First-principles data

CCHCCHCHCC adsorbed on the Ru(0001) surface by rev-vdW-DF2 (remark: this method missed its lab check) -> ΔE_form (ref. CH4(g) and H2(g)) 7.06 eV